Computed values

| crystal | space group | method | frequency of the softest polar mode [cm⁻¹] |
|---|---|---|---|
| TbCrO4 | I41/amd | derived from displacements and Berry phases for the dielectric response (r2SCAN+U) | 113 |
| Sc6IrO12 | R-3 | derived from displacements and Berry phases for the dielectric response (r2SCAN) | 144 |
| triclinic Bi17W3O34 | P1, #1 | derived from displacements and Berry phases for the dielectric response (r2SCAN+U+rVV10) | 33 |
| triclinic Na4Mn3Sb2O10 | P-1, #2 | derived from displacements and Berry phases for the dielectric response (r2SCAN+U) | 38 |
| V3MoO6 | R3 | derived from displacements and Berry phases for the dielectric response (r2SCAN+U) | 207 |
| trigonal SrRu2O6 | P-31m, #162 | derived from displacements and Berry phases for the dielectric response (r2SCAN) | 127 |
| tetragonal CuNiMnO4 | P4_322, #95 | derived from displacements and Berry phases for the dielectric response (r2SCAN+U) | 65 |
| orthorhombic NaTiF4 | Pbcn, #60 | derived from displacements and Berry phases for the dielectric response (r2SCAN+U) | 47 |
| CoTa2O6 | P42/mnm | derived from displacements and Berry phases for the dielectric response (r2SCAN+U) | 191 |
| monoclinic RbO3 | P2_1/c, #14 | derived from displacements and Berry phases for the dielectric response (r2SCAN) | 55 |
| monoclinic Ge2MoO6 | C2/c, #15 | derived from displacements and Berry phases for the dielectric response (r2SCAN+U+rVV10) | 119 |
| orthorhombic SrCaCuO3 | Imm2, #44 | derived from displacements and Berry phases for the dielectric response (r2SCAN+U) | 108 |
| CuMnO2 | C2/m | derived from displacements and Berry phases for the dielectric response (r2SCAN+U) | 273 |
| monoclinic Fe3CrV4O16 | P2/m, #10 | derived from displacements and Berry phases for the dielectric response (r2SCAN+U) | 156 |
| tetragonal Gd2MoO6 | I4_1/acd, #142 | derived from displacements and Berry phases for the dielectric response (r2SCAN+U) | 85 |
| trigonal Ca2VO3 | P-3m1, #164 | derived from displacements and Berry phases for the dielectric response (r2SCAN) | 178 |
| Dy2VO5 | Pnma | derived from displacements and Berry phases for the dielectric response (r2SCAN+U) | 115 |
| Mn3Ta2O8 | I41/a | derived from displacements and Berry phases for the dielectric response (r2SCAN+U) | 37 |
| monoclinic Na3TiF6 | P2_1/c, #14 | derived from displacements and Berry phases for the dielectric response (r2SCAN+U) | 51 |
| monoclinic Gd2W4O15 | P2_1/c, #14 | derived from displacements and Berry phases for the dielectric response (r2SCAN+U+rVV10) | 85 |
| beta-Fe2Mo3O12 | - | derived from displacements and Berry phases for the dielectric response (r2SCAN+U+rVV10) | 64 |
| trigonal SrMnSeO6 | P312, #149 | derived from displacements and Berry phases for the dielectric response (r2SCAN+U) | 129 |
| rhombohedral NiGeO3 | R-3, #148 | derived from displacements and Berry phases for the dielectric response (r2SCAN) | 278 |
| orthorhombic Gd3ScO6 | Cmc2_1, #36 | derived from displacements and Berry phases for the dielectric response (r2SCAN) | 85 |